First-principles data

CsNa₂As in R3m / SevenNet-0 (machine-learned potential) / formation energy per atom: -0.37 eV/atom